Simulation summary

Calculations on Ba3ZnSe4 (R-3c, rhombohedral) (+0.8% uniaxial strain along [0001]) with HSE06 hybrid DFT yield a calculated E_gap of 2.7 eV.